GGA-PBEsol gives a W dopant on a Zn site in kesterite Cu2ZnGeS4 (I-4) (1/4 substitution) (remark: doubtful) a total spin moment m_s of the cell of 0.291 Bohr magnetons and a maximum atom-resolved spin moment of 0.165 Bohr magnetons.
mBJ predicts that a neutral P interstitial in B4P2AsSb (P-4m2) (32-atom cell) has a total spin moment m_s of the cell of 1 Bohr magnetons and a maximum atom-resolved spin moment of 0.262 Bohr magnetons.
GGA-PBEsol gives a Cd dopant on a Na site in Cl4 Ga1 Na1 (P212121) (1/4 substitution) (remark: doubtful) a total spin moment m_s of the cell of 0.500 Bohr magnetons and a maximum atom-resolved spin moment of 0.223 Bohr magnetons.
WC predicts that an O dopant on a F site in F6 Re1 Zn1 (R-3) (16.7% O doping) has a total spin moment m_s of the cell of 2 Bohr magnetons and a maximum atom-resolved spin moment of 1.355 Bohr magnetons.
r²SCAN predicts that a Si dopant on a P site (site 2 of 5) in Al1 In5 P5 Sb1 (P3m1) (1/15 substitution) (remark: doubtful: the moment doesn't fit the electron count, so bands are partly filled on this k-mesh) has a total spin moment m_s of the cell of 0.555 Bohr magnetons and a maximum atom-resolved spin moment of 0.052 Bohr magnetons.
DFT-LDA predicts that a neutral In vacancy (site 1 of 3) in Sc4In3AlN8 (R3m) (48-atom cell) (remark: doubtful: the moment doesn't fit the electron count, so bands are partly filled on this k-mesh) has a total spin moment m_s of the cell of 1.174 Bohr magnetons and a maximum atom-resolved spin moment of 0.315 Bohr magnetons.
r²SCAN+rVV10 gives Cl substituting for P (site 1 of 5) in BeP2 (C2/c) (1 in 48) (remark: doubtful: the moment doesn't fit the electron count, so bands are partly filled on this k-mesh) a total spin moment m_s of the cell of 1 Bohr magnetons and a maximum atom-resolved spin moment of 0.182 Bohr magnetons.
vdW-DF-cx gives Si substituting for P in NiPSe3 (C2/m) (1 in 6) (remark: not the ground state; doubtful: the moment doesn't fit the electron count, so bands are partly filled on this k-mesh) a total spin moment m_s of the cell of 8.204 Bohr magnetons and a maximum atom-resolved spin moment of 0.888 Bohr magnetons.
r²SCAN gives a neutral As-on-Mn antisite (site 1 of 2) in LiMnAsO5 (P-1) (32-atom cell) a total spin moment m_s of the cell of 4 Bohr magnetons and a maximum atom-resolved spin moment of 3.216 Bohr magnetons.
SCAN+rVV10 predicts that Sc substituting for Sr in CsSrF3 (Pm-3m) (1 in 8) (remark: doubtful: the moment doesn't fit the electron count, so bands are partly filled on this k-mesh) has a total spin moment m_s of the cell of 0.746 Bohr magnetons and a maximum atom-resolved spin moment of 0.552 Bohr magnetons.
PBEsol+U gives a Co dopant on a Sn site in Ruddlesden-Popper Ba2SnO4 (I4/mmm) (1/5 substitution) a total spin moment m_s of the cell of 5 Bohr magnetons and a maximum atom-resolved spin moment of 3.244 Bohr magnetons.
r²SCAN+D3(BJ) gives a Ca dopant on an Y site in F1 Na1 O4 P1 Y1 (C2/m) (1/4 substitution) a total spin moment m_s of the cell of 1 Bohr magnetons and a maximum atom-resolved spin moment of 0.104 Bohr magnetons.
GGA-PBEsol gives a neutral Se interstitial in RbAg3Se2 (P-3m1) (36-atom cell) (remark: doubtful) a total spin moment m_s of the cell of 0.203 Bohr magnetons and a maximum atom-resolved spin moment of 0.052 Bohr magnetons.
SOGGA11 gives Bi substituting for Sb in Ba3NiSb2O9 (P-3m1) (1 in 4) a total spin moment m_s of the cell of 2 Bohr magnetons and a maximum atom-resolved spin moment of 1.595 Bohr magnetons.
HLE16 predicts that a Zr dopant on a Gd site in half-Heusler GdNiSb (1/8 substitution) (remark: doubtful) has a total spin moment m_s of the cell of 47.78 Bohr magnetons and a maximum atom-resolved spin moment of 6.503 Bohr magnetons.
DFT-LDA gives a neutral Sb vacancy defect (next to 1 Al and 3 In) in Al1 In6 P5 Sb2 (R3m) (supercell of 42 atoms) (remark: doubtful: the moment doesn't fit the electron count, so bands are partly filled on this k-mesh) a total spin moment m_s of the cell of 0.550 Bohr magnetons and a maximum atom-resolved spin moment of 0.058 Bohr magnetons.
AM05 gives a Rh dopant on a Co site in Ag1 Co4 Hf1 (F-43m) (1/16 substitution) (remark: doubtful) a total spin moment m_s of the cell of 18.5 Bohr magnetons.
HSEsol predicts that I substituting for Se (next to 1 Sn and 2 V) in VSnS2Se2 (Cm) (1 in 12) has a total spin moment m_s of the cell of 7 Bohr magnetons and a maximum atom-resolved spin moment of 1.673 Bohr magnetons.
WC gives a neutral Cl antisite on the N site in Cl3 Li6 N1 (P-3m1) (supercell of 40 atoms) (remark: doubtful: the moment doesn't fit the electron count, so bands are partly filled on this k-mesh) a total spin moment m_s of the cell of 1.112 Bohr magnetons and a maximum atom-resolved spin moment of 0.095 Bohr magnetons.
r²SCAN+rVV10 predicts that Li substituting for Ta in M-type LuTaO4 (C2/c) (1 in 4) has a total spin moment m_s of the cell of 4 Bohr magnetons and a maximum atom-resolved spin moment of 0.769 Bohr magnetons.
GGA-PBEsol predicts that a neutral Gd vacancy defect (site 1 of 4) in Gd2 Ge2 O7 (P1) (supercell of 44 atoms) has a total spin moment m_s of the cell of 48 Bohr magnetons and a maximum atom-resolved spin moment of 6.866 Bohr magnetons.
RS-DDH predicts that Bi substituting for Se (site 3 of 3) in MoSSe (P3m1) (1 in 12) (remark: doubtful: the k-mesh, or the interpolation on it, may be too coarse) has a total spin moment m_s of the cell of 0.500 Bohr magnetons and a maximum atom-resolved spin moment of 0.101 Bohr magnetons.
PBEsol+SOC predicts that a Ti dopant on a Sn site in rock-salt SnTe (Fm-3m) (1/16 substitution) (remark: doubtful: the moment doesn't fit the electron count, so bands are partly filled on this k-mesh) has a total spin moment m_s of the cell of 1.736 Bohr magnetons, a maximum atom-resolved spin moment of 1.320 Bohr magnetons and a maximum on-site orbital magnetic moment (absolute value) of 0.207 Bohr magnetons.
GGA-PBEsol predicts that a neutral Cr vacancy defect (4-fold site) in Cr6 Mg1 P4 (P-6m2) (supercell of 33 atoms) (remark: doubtful) has a total spin moment m_s of the cell of 2.484 Bohr magnetons.
r²SCAN predicts that a neutral Ti antisite on the Ba site (site 1 of 2) in Ba3 Mn1 O9 Ti2 (P-3m1) (supercell of 45 atoms) has a total spin moment m_s of the cell of 10.99 Bohr magnetons and a maximum atom-resolved spin moment of 2.682 Bohr magnetons.
r²SCAN+D3(BJ)-ATM predicts that a Ca dopant on a Rb site in K1 Rb1 S1 (Pnma) (1/8 substitution) has a total spin moment m_s of the cell of 0.996 Bohr magnetons and a maximum atom-resolved spin moment of 0.130 Bohr magnetons.
LDA+U predicts that a neutral N vacancy in K2NaCoN6O12 (Fm-3) (44-atom cell) has a total spin moment m_s of the cell of 1 Bohr magnetons and a maximum atom-resolved spin moment of 0.500 Bohr magnetons.
DFT-LDA gives a Cd dopant on a Ge site in orthorhombic CuGeO3 (1/6 substitution) (remark: not the ground state) a total spin moment m_s of the cell of 4.017 Bohr magnetons and a maximum atom-resolved spin moment of 0.584 Bohr magnetons.
vdW-DF-C09 predicts that a neutral O vacancy (next to 2 Ti and 1 Zr) in ZrTiO4 (I41md) (36-atom cell) has a total spin moment m_s of the cell of 2 Bohr magnetons and a maximum atom-resolved spin moment of 0.364 Bohr magnetons.
DFT-LDA predicts that a neutral Cu antisite on the Pd site in Cu1 Ga1 O4 Pd1 (Imma) (supercell of 28 atoms) (remark: doubtful) has a total spin moment m_s of the cell of 0.471 Bohr magnetons and a maximum atom-resolved spin moment of 0.161 Bohr magnetons.
r²SCAN gives a Bi dopant on a S site (6-fold site) in Mg2 Ra1 S3 (Immm) (1/27 substitution) a total spin moment m_s of the cell of 1 Bohr magnetons and a maximum atom-resolved spin moment of 0.328 Bohr magnetons.
GGA-PBEsol gives a neutral N vacancy defect (site 3 of 8) in ordered In0.125Al0.875N (Pm) (supercell of 32 atoms) (remark: doubtful) a total spin moment m_s of the cell of 0.441 Bohr magnetons and a maximum atom-resolved spin moment of 0.021 Bohr magnetons.